rev-vdW-DF2 gives the TiSi2(111) surface reaction TiBr4* → TiBr3* + Br* (C54 structure, Si-terminated slab, 10.3 at./nm² of preadsorbed Cl) (slab cell with a surface area of 1.36 nm²) (remark: the layer has a lower arrangement that the search missed; the saddle has no imaginary mode on a rigid slab; the surface itself rearranges; counts from the reactant's rearranged layer; the top may be too high, as its layer is in a higher form than the reactant's; may include a further rebuilding of the surface) a Ti-Br distance in the transition state (breaking bond) of 3.87 Å, a net Bader charge on the adsorbate in the transition state of -0.04 e and a zero-point correction to the forward barrier of 0.00 eV.
rev-vdW-DF2 gives the step in which adsorbed Ti(NH2)Br and adsorbed H react to give adsorbed Ti(NH2) and adsorbed HBr on N/Ti-terminated TiN(100) (remark: freeing the products takes more than this barrier; a reactant or product has no intact minimum) a Ti-Br distance in the transition state (breaking bond) of 3.65 Å, a Br-H distance in the transition state (forming bond) of 1.48 Å, a magnitude of the transition state's imaginary frequency (rigid slab) of 38 cm-1, a net Bader charge on the adsorbate in the transition state of 0.15 e and a zero-point correction to the forward barrier of -0.02 eV.
rev-vdW-DF2 gives the reaction AlH(CH3)2* + TiBr4* → AlH(CH3)2Br* + TiBr3* on the Al-terminated Al3Ti(110) surface a Ti-Br distance in the transition state (breaking bond) of 3.65 Å, a Al-Br distance in the transition state (forming bond) of 2.99 Å, a magnitude of the transition state's imaginary frequency (rigid slab) of 42 cm-1, a net Bader charge on the adsorbate in the transition state of -2.01 e and a zero-point correction to the forward barrier of -0.02 eV.